Calculated properties

Compound  Space group  System  Functional  Remark  Result
cubic ScN  -  (001) surface, 13.5 Å film  PBE  doubtful: it includes the strain energy of another functional's geometry  surface energy 1.23 J/m²
In3GaAl2As6  P3m1  neutral H interstitial, 36-atom cell, from the pure elements  PBE  doubtful: it includes the strain energy of another functional's geometry  formation energy 1.40 eV
Ta2NbN3  Ima2, #46  (010) surface, 8.9 Å film  LDA  -  density of states within about 0.2 eV of the Fermi level 0.539 states/eV per atom
Li2SiO3  Cmc21, #36  neutral Li-on-Si antisite defect, 36-atom cell  PBEsol  -  net spin moment of the cell 3 μB; largest spin moment on one atom 0.861 μB
ordered Ga0.5Al0.5As  C2, #5  -  PBE  -  shortest distance between two atoms 2.482 Å
HfPtS4  P2/m  sheet, 2 layers  LDA  doubtful: the cells may differ in a second way, such as a distortion that only some of them made, so their differences needn't come from the stated change  electron affinity 5.42 eV
TiSiGe  P2/c, #13  (001) surface, 9.0 Å film  PBEsol  -  mean distance to the nearest neighbour 2.523 Å; distance between the film's outermost nuclei 8.142 Å; shortest distance between two atoms 2.441 Å
α-Sn  -  (110) surface, 6.9 Å film, hydrogen-capped  PBEsol  -  electron affinity 3.81 eV